Simulation summary

| Compound | Symmetry | Theory | Volume [Å³ per atom] |
|---|---|---|---|
| orthorhombic Ta(O₂)F₅ | Imm2, orthorhombic | r2SCAN+rVV10 | 15 |
| trigonal Ag₃In₂ | P3̄m1, trigonal | r²SCAN | 21 |
| CaCuZn | C2/m | r²SCAN | 19 |
| tetragonal BiUTe | P4/nmm, tetragonal | r2SCAN+rVV10 | 31 |